Calculated properties

* MgMoN2 [P-6m2], temperature: 300: DFT-r2SCAN κ<sub>L</sub> along the highest-κ direction at 300 K (r2SCAN, BTE) 65.82 W/(m K), r2SCAN-BTE orientationally averaged lattice thermal conductivity at 300 K in the isotopically pure limit 62.99 W/(m K), four-phonon contribution to the total scattering rate of heat-carrying phonons at 300 K (BTE, r2SCAN) 1.7 %, Λ<sub>50</sub> at 300 K (phonon BTE, r2SCAN) 83.6 nm, lattice thermal conductivity along the a axis at 300 K from the Boltzmann transport equation with r2SCAN 65.82 W/(m K), κ<sub>L</sub> along b at 300 K (r2SCAN, phonon BTE) 65.82 W/(m K)
* Cu<sub>2</sub>MoTe<sub>4</sub> [No. 121], temperature: 300: r²SCAN+rVV10 κ<sub>L</sub> along the highest-κ direction at 300 K (r2SCAN, BTE) 4.85 W/(m K), r2SCAN-BTE orientationally averaged lattice thermal conductivity at 300 K in the isotopically pure limit 3.74 W/(m K), four-phonon contribution to the total scattering rate of heat-carrying phonons at 300 K (BTE, r2SCAN) 8.8 %, Λ<sub>50</sub> at 300 K (phonon BTE, r2SCAN) 54.2 nm, lattice thermal conductivity along the a axis at 300 K from the Boltzmann transport equation with r2SCAN 4.85 W/(m K), κ<sub>L</sub> along b at 300 K (r2SCAN, phonon BTE) 4.85 W/(m K)